DFT results

At the HSE06 hybrid DFT level, tetragonal Sr4SbPBr2 (space group I-4m2) (under an applied pressure of 2 GPa) shows a calculated smallest direct gap of 1.690 eV.
According to TM, hexagonal hafnium titanium boride (HfTiB4) (space group P6/mmm) has a formation energy of -1.1 eV/atom.
According to OFR2, trigonal WMoSi2C4 (space group P3m1) (+2% [0001] uniaxial strain, lateral dimensions fixed) has a calculated band gap of 0.0 eV.
According to r2SCAN meta-GGA, rhombohedral indium aluminum antimonide (InAlSb2) (space group R3m) (+0.8% uniaxial strain parallel to [11-20]) has a volume of 32 Å³/atom.
According to r2SCAN meta-GGA, tetragonal TaZnGaAl intermetallic (space group I-4m2) has a density of states within about 0.2 eV of the Fermi level of 0.309 states/eV per atom, a mean Fermi velocity of 6.074 10⁵ m/s, a Drude plasma energy (mean over directions) of 4.672 eV, a Drude plasma energy (in the basal plane) of 4.620 eV, a Drude plasma energy (along c) of 4.775 eV and a resistivity times mean free path, ρλ (mean over directions) of 15.30 10⁻¹⁶ Ω m².
At the CHGNet 0.3.0 (machine-learned potential) level, Li2PtH6 (space group Fm-3m) (+1.2% biaxial strain in the (001) plane) shows a volume of 9 Å³/atom.
At the r2SCAN meta-GGA level, monoclinic Sr2Zn3CdGe2Si2 (space group C2) shows a formation energy of -0.4 eV/atom.
According to SevenNet-0 (machine-learned potential), Mn2Ge (space group P63/mmc) has a lowest optical phonon at the zone centre (negative if imaginary) of -105.4 cm⁻¹.